silica (SiO2) [P6_222]
functional: DFT-PBE
lattice constant a: 5.106 Å
lattice constant c: 5.585 Å
density: 2.374 g/cm³
mean distance to the nearest neighbour: 1.623 Å
shortest distance from Si to its first shell of neighbours: 1.623 Å
longest distance from Si to its first shell of neighbours: 1.623 Å
expt.: a = 5.01, c = 5.47 Å (high quartz (hexagonal), high-temperature form), density = 2.52 g/cm³ (high-temperature quartz, high-temperature form)